DFT results

Compound  Space group  System  Functional  Remark  Result  measured
lithium niobate-type magnesium metatitanate  -  Zn_Mg, 1/8 substitution  DD-RSH-CAM  -  calculated largest spacing between adjacent energy levels near the Fermi level 6.557 eV; calculated E_LUMO − E_HOMO 6.557 eV  undoped MgTiO3 (R-3): band gap 3.7 eV (298 K)
Zn3Se2Te  P6_3mc  -  BEEF-vdW  -  calculated E_g^dir 0.626 eV  -
MnFeCo2Ni4  P4mm  Ag substituting for Ni (next to 4 Co, 4 Fe and 4 Ni), 1 in 16  DFT (r2SCAN)  -  energy of substitution 1.43 eV  -
In4Al7GeAs10Sb2  Pm  two dopants in close proximity  DFT-PBEsol  doubtful  pair interaction energy E_int (negative values indicate attraction) -0.142 eV  -